DFT results

| compound | space group | observed | functional | theoretical density [g/cc] | mean nearest-neighbour (NN) spacing [Å] | unit cell dimension a [Å] | cell length c [Å] | shortest Ga–X distance (X any atom) [Å] |
|---|---|---|---|---|---|---|---|---|
| rhombohedral Ti2GaN | R-3m | Ti2GaN (hexagonal, P63/mmc): density 5.73 g/cm³ (calculated from lattice parameters) | r²SCAN | 5.763 | 2.254 | 2.992 | 20.00 | 2.780 |